Crystal & Case & Method & Remark & Result \\
\hline
Co(CO)4 adsorbed on Al/Co-terminated CoAl(110) precovered with 4.4 CO per nm² & 0.91 nm² cell & rev-vdW-DF2 & an adsorbed state may be short-lived; it may split as it lands & shortest Co_ads–Co_surf distance 2.51 angstrom; shortest Co-Al distance (adsorbate Co, surface Al) 2.73 angstrom; shortest C-Co distance (adsorbate C, surface Co) 1.79 angstrom; shortest C-Al distance (adsorbate C, surface Al) 2.32 angstrom; shortest O-Al distance (adsorbate O, surface Al) 2.03 angstrom; longest cobalt-carbon bond length in the adsorbate 2.10 angstrom \\
adsorbed Co(CH₂CHCH₂)(CO)₃ on CoSi(100) (mixed Co/Si termination, Co precoverage 20.5 nm⁻²) & cell cross-section 1.56 nm^2 & rev-vdW-DF2 & an adsorbed state may be short-lived; it may split as it lands & shortest Co_ads–Co_surf distance 2.38 angstrom; shortest C-Co distance (adsorbate C, surface Co) 1.89 angstrom; shortest O-Co distance (adsorbate O, surface Co) 1.95 angstrom; max. C-C bond length (adsorbate) 1.46 angstrom; longest cobalt-carbon bond length in the adsorbate 2.07 angstrom; longest carbon-oxygen bond length in the adsorbate 1.29 angstrom \\